DFT results

At the r2SCAN+rVV10 level, bis(tert-butylimido)bis(dimethylamido)molybdenum adsorbed on AlN(0001), with NH2 on three in four of the top Al atoms and NH3 on the rest (1.00 nm² cell) (remark: not checked against measurements; crowded by its periodic images; the polar slab has an unscreened field) shows a molecular adsorption energy (negative if bound) of -0.97 eV. According to HSE06 on r2SCAN+rVV10 geometries, vacancy-compensated N-doped tetragonal HfO2 (P42/nmc), with N on 3.12% of anion sites and vacancies on 1.56% of O sites (Hf32O61N2 cell, energetically most favorable orientation of this phase when held to the polar phase's (111) plane at +2% equibiaxial strain) (remark: not checked against measurements; the tetragonal cell is distorted, and is tetragonal only on average) has a theoretical energy band gap (counting any defect levels) of 5.47 eV.